r2SCAN meta-GGA predicts that rhombohedral Ta6 V7 (space group R-3m) (remark: metallic, and in good metals electrons carry most of the heat) has a Pugh ratio (K/G) of 3.80, a longitudinal sound velocity v_L of 4.88 km/s, a transverse wave speed c_T of 2.15 km/s, an average sound velocity of 2.43 km/s, a θ_D of 289 K and a minimum lattice thermal conductivity of 0.82 W/mK.

r2SCAN meta-GGA predicts that monoclinic In3 Pt2 Sr3 (space group C2/m) (remark: metallic, and in good metals electrons carry most of the heat) has a Pugh ratio (K/G) of 2.08, a longitudinal sound velocity v_L of 3.12 km/s, a transverse wave speed c_T of 1.69 km/s, an average sound velocity of 1.88 km/s, a θ_D of 183 K and a minimum lattice thermal conductivity of 0.39 W/mK.

r2SCAN meta-GGA predicts that monoclinic Cr2 S4 Zr1 (space group C2/m) (remark: metallic, and in good metals electrons carry most of the heat) has a Pugh ratio (K/G) of 1.66, a longitudinal sound velocity v_L of 5.74 km/s, a transverse wave speed c_T of 3.32 km/s, an average sound velocity of 3.68 km/s, a θ_D of 414 K and a minimum lattice thermal conductivity of 0.98 W/mK.

r2SCAN+rVV10 predicts that tetragonal Cd1 Hg2 Mg1 Se4 (space group I-42m) has a Pugh ratio (K/G) of 3.78, a longitudinal sound velocity v_L of 3.35 km/s, a transverse wave speed c_T of 1.48 km/s, an average sound velocity of 1.67 km/s, a θ_D of 164 K and a minimum lattice thermal conductivity of 0.38 W/mK.

r2SCAN meta-GGA predicts that LiCd4Ge5O14(OH) (space group P-1) has a Pugh ratio (K/G) of 2.48, a longitudinal sound velocity v_L of 5.07 km/s, a transverse wave speed c_T of 2.59 km/s, an average sound velocity of 2.91 km/s, a θ_D of 370 K and a minimum lattice thermal conductivity of 1.0 W/mK.

r2SCAN meta-GGA predicts that tetragonal La3 Mg2 Sc1 (space group P4/mmm) (remark: metallic, and in good metals electrons carry most of the heat) has a Pugh ratio (K/G) of 1.85, a longitudinal sound velocity v_L of 3.65 km/s, a transverse wave speed c_T of 2.04 km/s, an average sound velocity of 2.27 km/s, a θ_D of 214 K and a minimum lattice thermal conductivity of 0.43 W/mK.

r2SCAN+rVV10 predicts that rhombohedral In1 S2 Te1 (space group R-3m) (remark: metallic, and in good metals electrons carry most of the heat) has a Pugh ratio (K/G) of 6.45, a longitudinal sound velocity v_L of 3.94 km/s, a transverse wave speed c_T of 1.41 km/s, an average sound velocity of 1.60 km/s, a θ_D of 163 K and a minimum lattice thermal conductivity of 0.44 W/mK.

r2SCAN meta-GGA predicts that orthorhombic Co1 Pd2 S4 (space group Imma) (remark: metallic, and in good metals electrons carry most of the heat) has a Pugh ratio (K/G) of 3.50, a longitudinal sound velocity v_L of 5.40 km/s, a transverse wave speed c_T of 2.46 km/s, an average sound velocity of 2.77 km/s, a θ_D of 322 K and a minimum lattice thermal conductivity of 0.88 W/mK.

r2SCAN meta-GGA predicts that tetragonal Cu2 Ho1 Si2 (space group I4/mmm) (remark: metallic, and in good metals electrons carry most of the heat) has a Pugh ratio (K/G) of 1.59, a longitudinal sound velocity v_L of 5.59 km/s, a transverse wave speed c_T of 3.27 km/s, an average sound velocity of 3.63 km/s, a θ_D of 434 K and a minimum lattice thermal conductivity of 1.1 W/mK.

r2SCAN meta-GGA predicts that trigonal Ga1 Mg2 Pd3 (space group P-3m1) (remark: metallic, and in good metals electrons carry most of the heat) has a Pugh ratio (K/G) of 4.00, a longitudinal sound velocity v_L of 4.54 km/s, a transverse wave speed c_T of 1.96 km/s, an average sound velocity of 2.22 km/s, a θ_D of 267 K and a minimum lattice thermal conductivity of 0.77 W/mK.

r2SCAN+U predicts that BaMn2O3 (space group Immm) has a Pugh ratio (K/G) of 2.20, a longitudinal sound velocity v_L of 5.60 km/s, a transverse wave speed c_T of 2.98 km/s, an average sound velocity of 3.33 km/s, a θ_D of 409 K and a minimum lattice thermal conductivity of 1.1 W/mK.

r2SCAN meta-GGA gives tetragonal Ba3 Fe2 O5 Te1 (space group P4/mmm) a Pugh ratio (K/G) of 1.80, a longitudinal sound velocity v_L of 4.93 km/s, a transverse wave speed c_T of 2.78 km/s, an average sound velocity of 3.10 km/s, a θ_D of 352 K and a minimum lattice thermal conductivity of 0.85 W/mK.

r2SCAN+rVV10 predicts that triclinic C8H34Co4N4O18P6 (space group P-1) has a Pugh ratio (K/G) of 2.26, a longitudinal sound velocity v_L of 3.86 km/s, a transverse wave speed c_T of 2.04 km/s, an average sound velocity of 2.28 km/s, a θ_D of 320 K and a minimum lattice thermal conductivity of 0.98 W/mK.

r2SCAN+U gives triclinic Na4 Ni1 O6 Te1 (space group P-1) a Pugh ratio (K/G) of 1.50, a longitudinal sound velocity v_L of 5.96 km/s, a transverse wave speed c_T of 3.54 km/s, an average sound velocity of 3.92 km/s, a θ_D of 518 K and a minimum lattice thermal conductivity of 1.4 W/mK.

r2SCAN+rVV10 gives C9H14CuF3O3S (space group P-1) a Pugh ratio (K/G) of 2.25, a longitudinal sound velocity v_L of 3.39 km/s, a transverse wave speed c_T of 1.79 km/s, an average sound velocity of 2.00 km/s, a θ_D of 283 K and a minimum lattice thermal conductivity of 0.88 W/mK.

r2SCAN+rVV10 predicts that wurtzite InAs (space group P6_3mc) has a Pugh ratio (K/G) of 2.14, a longitudinal sound velocity v_L of 4.16 km/s, a transverse wave speed c_T of 2.23 km/s, an average sound velocity of 2.49 km/s, a θ_D of 244 K and a minimum lattice thermal conductivity of 0.52 W/mK. In the lab, InAs (F-43m) shows a longitudinal speed of sound of 4.2 km/s and a transverse speed of sound of 2.35 km/s. In the lab, InAs (zinc blende, F-43m) shows a Debye temperature of 247 K.

r2SCAN meta-GGA gives orthorhombic In2 Ir1 Mg8 (space group Immm) (remark: metallic, and in good metals electrons carry most of the heat) a Pugh ratio (K/G) of 1.85, a longitudinal sound velocity v_L of 4.39 km/s, a transverse wave speed c_T of 2.46 km/s, an average sound velocity of 2.74 km/s, a θ_D of 295 K and a minimum lattice thermal conductivity of 0.68 W/mK.

r2SCAN meta-GGA predicts that hexagonal Cu1 Ga3 Ge2 Sc3 (space group P-62m) (remark: metallic, and in good metals electrons carry most of the heat) has a Pugh ratio (K/G) of 1.89, a longitudinal sound velocity v_L of 5.25 km/s, a transverse wave speed c_T of 2.93 km/s, an average sound velocity of 3.26 km/s, a θ_D of 376 K and a minimum lattice thermal conductivity of 0.93 W/mK.

r2SCAN meta-GGA predicts that tetragonal Hf1 Mo5 Ta4 (space group P4/mmm) (remark: metallic, and in good metals electrons carry most of the heat) has a Pugh ratio (K/G) of 3.60, a longitudinal sound velocity v_L of 4.71 km/s, a transverse wave speed c_T of 2.12 km/s, an average sound velocity of 2.39 km/s, a θ_D of 277 K and a minimum lattice thermal conductivity of 0.76 W/mK.

r2SCAN meta-GGA predicts that tetragonal In5 Rh2 Zn1 (space group P4_2/m) (remark: metallic, and in good metals electrons carry most of the heat) has a Pugh ratio (K/G) of 2.10, a longitudinal sound velocity v_L of 4.30 km/s, a transverse wave speed c_T of 2.32 km/s, an average sound velocity of 2.59 km/s, a θ_D of 277 K and a minimum lattice thermal conductivity of 0.64 W/mK.

r2SCAN meta-GGA predicts that tetragonal In1 Mg4 Pd5 (space group P4/mmm) (remark: metallic, and in good metals electrons carry most of the heat) has a Pugh ratio (K/G) of 4.66, a longitudinal sound velocity v_L of 4.25 km/s, a transverse wave speed c_T of 1.74 km/s, an average sound velocity of 1.97 km/s, a θ_D of 232 K and a minimum lattice thermal conductivity of 0.68 W/mK.

r2SCAN meta-GGA gives Ti8GaGe2 (space group C2/m) (remark: metallic, and in good metals electrons carry most of the heat) a Pugh ratio (K/G) of 2.23, a longitudinal sound velocity v_L of 5.76 km/s, a transverse wave speed c_T of 3.05 km/s, an average sound velocity of 3.41 km/s, a θ_D of 399 K and a minimum lattice thermal conductivity of 1.0 W/mK.

r2SCAN meta-GGA predicts that orthorhombic Au1 Mg1 O6 Pt2 (space group Cmmm) (remark: metallic, and in good metals electrons carry most of the heat) has a Pugh ratio (K/G) of 3.57, a longitudinal sound velocity v_L of 5.14 km/s, a transverse wave speed c_T of 2.32 km/s, an average sound velocity of 2.62 km/s, a θ_D of 344 K and a minimum lattice thermal conductivity of 1.1 W/mK.

r2SCAN meta-GGA predicts that Mg4Pt2InGe (space group P-6m2) (remark: metallic, and in good metals electrons carry most of the heat) has a Pugh ratio (K/G) of 2.02, a longitudinal sound velocity v_L of 4.55 km/s, a transverse wave speed c_T of 2.48 km/s, an average sound velocity of 2.77 km/s, a θ_D of 311 K and a minimum lattice thermal conductivity of 0.75 W/mK.

r2SCAN+U predicts that orthorhombic O2 V1 (space group Pnma) has a Pugh ratio (K/G) of 0.63, a longitudinal sound velocity v_L of 4.00 km/s, a transverse wave speed c_T of 2.86 km/s, an average sound velocity of 3.09 km/s, a θ_D of 372 K and a minimum lattice thermal conductivity of 0.88 W/mK. Measurements on O2 V1 (semiconducting (low-temperature), P21/c) find a Debye temperature of 750 K (150 to 300 K, calorimetric, heat capacity).

r2SCAN meta-GGA gives tetragonal Ba1 In1 Mg1 (space group P4/nmm) (remark: metallic, and in good metals electrons carry most of the heat) a Pugh ratio (K/G) of 1.65, a longitudinal sound velocity v_L of 3.31 km/s, a transverse wave speed c_T of 1.92 km/s, an average sound velocity of 2.13 km/s, a θ_D of 195 K and a minimum lattice thermal conductivity of 0.38 W/mK.

r2SCAN meta-GGA predicts that orthorhombic Cd2 Sr1 (space group Imma) (remark: metallic, and in good metals electrons carry most of the heat) has a Pugh ratio (K/G) of 2.34, a longitudinal sound velocity v_L of 3.07 km/s, a transverse wave speed c_T of 1.60 km/s, an average sound velocity of 1.79 km/s, a θ_D of 174 K and a minimum lattice thermal conductivity of 0.37 W/mK.

r2SCAN meta-GGA predicts that tetragonal Mg1 Sc3 (space group P4/mmm) (remark: metallic, and in good metals electrons carry most of the heat) has a Pugh ratio (K/G) of 1.83, a longitudinal sound velocity v_L of 5.79 km/s, a transverse wave speed c_T of 3.26 km/s, an average sound velocity of 3.62 km/s, a θ_D of 372 K and a minimum lattice thermal conductivity of 0.81 W/mK.

r2SCAN+rVV10 predicts that monoclinic Ba2 Te4 Ti1 (space group P2_1/m) has a Pugh ratio (K/G) of 2.40, a longitudinal sound velocity v_L of 2.77 km/s, a transverse wave speed c_T of 1.44 km/s, an average sound velocity of 1.61 km/s, a θ_D of 143 K and a minimum lattice thermal conductivity of 0.28 W/mK.

r2SCAN meta-GGA predicts that monoclinic Co2 Fe1 Pd6 (space group C2/m) (remark: metallic, and in good metals electrons carry most of the heat) has a Pugh ratio (K/G) of 2.90, a longitudinal sound velocity v_L of 4.89 km/s, a transverse wave speed c_T of 2.38 km/s, an average sound velocity of 2.67 km/s, a θ_D of 330 K and a minimum lattice thermal conductivity of 0.93 W/mK.

r2SCAN meta-GGA predicts that orthorhombic Cr1 Ti1 V2 (space group Immm) (remark: metallic, and in good metals electrons carry most of the heat) has a Pugh ratio (K/G) of 1.93, a longitudinal sound velocity v_L of 5.46 km/s, a transverse wave speed c_T of 3.02 km/s, an average sound velocity of 3.37 km/s, a θ_D of 415 K and a minimum lattice thermal conductivity of 1.1 W/mK.

r2SCAN meta-GGA gives Fe4AlSi3 (space group P4/mmm) (remark: metallic, and in good metals electrons carry most of the heat) a Pugh ratio (K/G) of 1.58, a longitudinal sound velocity v_L of 8.46 km/s, a transverse wave speed c_T of 4.96 km/s, an average sound velocity of 5.50 km/s, a θ_D of 751 K and a minimum lattice thermal conductivity of 2.2 W/mK.